Simulation summary

r2SCAN meta-GGA predicts that AuIn<sub>2</sub>SbTe<sub>2</sub> (I-4m2) has a calculated density of 6.530 g/cm3, a mean distance to the closest neighbouring atom of 2.784 Å, a unit-cell parameter a of 4.603 Å, a c lattice constant of 19.29 Å and a ⟨d⟩ from the Au site to its 4 NNs of 2.743 Å.
r2SCAN meta-GGA gives HfNbP (P-62m) a calculated density of 10.02 g/cm3, a mean distance to the closest neighbouring atom of 2.626 Å, a unit-cell parameter a of 7.029 Å, a c lattice constant of 3.512 Å and a ⟨d⟩ from the Nb site to its 12 NNs of 2.889 Å.
r2SCAN meta-GGA gives Na4Ba3SrAs4 (P-43m) a calculated density of 3.626 g/cm3, a mean distance to the closest neighbouring atom of 3.188 Å, a unit-cell parameter a of 7.418 Å, a mean bond length at the Sr site for 4-fold coordination of 3.140 Å and a mean bond length at the Ba site for 4-fold coordination of 3.236 Å.
r2SCAN meta-GGA predicts that intermetallic SrCu<sub>4</sub>Ag (F-43m) has a calculated density of 7.779 g/cm3, a mean distance to the closest neighbouring atom of 2.693 Å, a unit-cell parameter a of 7.268 Å and a ⟨d⟩ from the Cu site to its 6 NNs of 2.570 Å.
r2SCAN meta-GGA predicts that the platinum nickel silicide PtNiSi<sub>4</sub> (R-3m) has a calculated density of 6.952 g/cm3, a mean distance to the closest neighbouring atom of 2.364 Å, a unit-cell parameter a of 3.953 Å, a c lattice constant of 19.39 Å and a ⟨d⟩ from the Pt site to its 8 NNs of 2.473 Å.
GGA-PBEsol gives Ta6GeSi2 (P-62m) a calculated density of 13.80 g/cm3, a mean distance to the closest neighbouring atom of 2.618 Å, a unit-cell parameter a of 7.062 Å, a c lattice constant of 3.383 Å and an average distance from the Ta site to the atoms in its nearest-neighbour shell of 2.799 Å.
r2SCAN meta-GGA gives Ag<sub>2</sub>Zn<sub>2</sub>AlInSe<sub>6</sub> (P1) a calculated density of 5.311 g/cm3, a mean distance to the closest neighbouring atom of 2.458 Å, a unit-cell parameter a of 7.166 Å, a lattice parameter b of 7.169 Å, a c lattice constant of 7.222 Å and a mean bond length at the In site for 4-fold coordination of 2.603 Å.
r2SCAN meta-GGA predicts that the yttrium scandium silicide Y<sub>2</sub>ScSi<sub>6</sub> (P6/mmm) has a calculated density of 3.917 g/cm3, a mean distance to the closest neighbouring atom of 2.560 Å, a unit-cell parameter a of 7.016 Å, a c lattice constant of 3.891 Å and a ⟨d⟩ from the Si site to its 3 NNs of 2.339 Å.